Calculated properties

Compound & Symmetry & Case & Functional & Remark & Result \\
\hline
monoclinic HfO2 & P21/c & W on Hf's site, charge -2, spin 1, about C1 symmetry & DD-PBE0 on HSE06 geometries & this charge is never the stable one & net spin on all the Hf atoms 0.03 electrons; net spin on all the O atoms 0.42 electrons; net spin on all the W atoms 1.54 electrons \\
ordered Hf$_{0.5}$Zr$_{0.5}$O$_{2}$ & #7 & La-for-Hf substitution, polar orthorhombic phase, Hf and Zr in alternate (001) planes, charge +1, spin 1, about C1 symmetry & r²SCAN on HSE06 geometries & a lower, rearranged state exists; the defect's images may have set the spin's place & net spin on all the Hf atoms -0.04 electrons; net spin on all the La atoms 0.04 electrons; net spin on all the O atoms 2.02 electrons; net spin on all the Zr atoms -0.02 electrons \\